With r2SCAN with HSE06 band edges, we obtain for AlN(10-10) contacted by BeCu (remark: this method failed its lab check) an E_c − E_F at the interface of 2.69 eV and an E_F − E_v at the interface of 2.92 eV. Calculations on In2AsP(110) contacted by TaNi2 with r2SCAN with HSE06 band edges (remark: this method failed its lab check) yield an E_c − E_F at the interface of -0.13 eV and an E_F − E_v at the interface of 0.88 eV.